Simulation summary

Crystal	Space group	System	lab value	Method	Remark	Result
Sc₂F₃Br₃	-	Te_{Br} in a sheet, substituted fraction x = 1/12	-	r²SCAN+rVV10	doubtful	electron affinity (EA) 4.44 eV
LiSr3CaGaAs4	Cm	-	-	HSE06@PBE	-	calculated band gap E_g 0.68 eV
HgNa₂SI	#123	-	-	r2SCAN meta-GGA	-	formation enthalpy -0.98 eV per atom
Zn₂Ge₂AsP₃	#5	-	-	r²SCAN+D3(BJ)	-	v_t (polycrystal) 3.415 km/s; elastic Debye temperature θ_D 413.8 K
(010) Ge₄S₂SeTe surface	#8	d_slab = 5.9 Å	-	DFT (PBEsol)	-	ionization potential (IP) 4.83 eV
(0001) In surface	#194	d_slab = 13.8 Å	In (I4/mmm): mean surface energy = 0.63 J/m² (generally measured just below melting point)	DFT (PBE)	-	surface formation energy 0.35 J/m2
ZnCd₆Te₇	#8	-	-	MACE-MPA-0 (machine-learned potential)	-	Voigt–Reuss–Hill shear modulus 12.83 GPa; E_Hill 34.27 GPa; Poisson's ratio (Voigt–Reuss–Hill average) 0.336
MnMgS₂	#8	-	-	DFT (PBE)	not the ground state	a 6.297 angstrom; unit-cell parameter b 3.637 angstrom; c 6.631 angstrom; D_calc 3.300 g cm⁻³; mean distance to the closest neighbouring atom 2.600 angstrom; cell angle beta (conventional cell) 108.2 °
CrHf₂N₃	#69	-	-	DFT (PBE)	-	net magnetization 0.43 μB/atom
ordered SrSe₀.₅S₀.₅	#123	-	-	DFT (PBEsol)	doubtful: it includes the strain energy of another functional's geometry	alloy formation enthalpy from the Fm-3m parent compounds SrS and SrSe 14.15 meV per atom
Al₈MoTi₃	#44	V_{Al}[0] (site 7 of 8), supercell of 24 atoms	-	DFT (PBE)	-	electronic DOS in a window of about ±0.4 eV centered on the Fermi energy 0.556 states/eV per atom
LiMgH3	R3c	(11-20) surface, 9.9 Å film	-	r2SCAN meta-GGA	doubtful: it includes the strain energy of another functional's geometry	surface formation energy 0.68 J/m2
Cu2AlGaO4	P-3m1	(11-20) surface, 7.4 Å film	-	r²SCAN+D3(BJ)-ATM	-	surface formation energy 1.50 J/m2
Al₃GaIn₂P₆	#157	-	-	PBE+D3(BJ)	-	hole effective mass (harmonic mean over directions) 0.297 mₑ
Mn2FeNi	P4/mmm	(110) surface, 8.0 Å film	-	DFT (PBEsol)	doubtful	E_vac − E_F 4.75 eV
Al4P2AsSb	Pm	Si substituting for P (site 2 of 2), 8.33% Si	-	DFT (PBE)	-	a 7.054 angstrom; unit-cell parameter b 4.027 angstrom; c 7.093 angstrom; average distance from the dopant site to its 4 nearest neighbors 2.440 angstrom; per-atom volume change ΔV/V_0 0.294 %
Ge₅Si	#8	B_{Ge} (next to 2 Ge and 2 Si), biaxial ε_∥ = +1% on (001), doping level 1/25	-	DFT (PBE)	doubtful: it includes the strain energy of another functional's geometry	substitution energy E_sub 0.78 eV
InTe	P-6m2	-	InTe (tetragonal, I4/mcm): electron mass = 0.09 m_e	r²SCAN+D3(BJ)	-	electron effective mass 0.10 mₑ
L11 NiCu	R-3m	(10-10) surface, 4.3 Å film	-	MEAM (force field)	-	surface formation energy 1.58 J/m2
ordered CaTe₀.₇₅Se₀.₂₅	#221	Sb_{Se}, substituted fraction x = 1/4	-	DFT (PBEsol)	doubtful: the moment doesn't fit the electron count, so bands are partly filled on this k-mesh	cell spin magnetic moment 0.774 μ_B; largest on-site spin moment 0.171 μ_B
SnGeO4	I41md	(110) surface, 9.4 Å film	-	r2SCAN meta-GGA	doubtful: it includes the strain energy of another functional's geometry	surface formation energy 1.24 J/m2
(010) Zn₃Hg₂S₄Se surface	#44	d_slab = 5.9 Å	-	DFT (PBEsol)	-	calculated band gap E_g 1.10 eV
α-LiSiNO	-	Mn_{Li}, substituted fraction x = 1/8	-	PBE+U	-	cell spin magnetic moment 4 μ_B; largest on-site spin moment 4.144 μ_B
(001) IrWO₄ surface	#14	d_slab = 10.4 Å	-	DFT (PBEsol)	-	E_vac − E_F 5.21 eV